DFT results

formula & system & theory & remark & integrated s spin density within the atom's PAW sphere [electrons] & on-site p spin magnetisation within the PAW radius [electrons] & atomic d spin population ρ$_d$ within the PAW radius [electrons] \\
\hline
amorphous InGaZnO$_4$ cooled from the melt at 3 K/ps & Zn atom (neighbours O at 2.03, 2.06, 2.10, 2.13 and 2.22 Å; H at 1.83 Å; nearest metal Ga at 2.86 Å; 1.83 Å from the defect) at interstitial H (charge 0; as H on metal; nearest metals Zn at 1.7 Å, Zn at 1.8 Å, Ga at 2.9 Å, Zn at 3.4 Å and Zn at 3.5 Å) & HSE06 on r2SCAN geometries & a learned potential made the glass; this form is never the stable one in HSE06 & -0.008 & -0.002 & 0.052 \\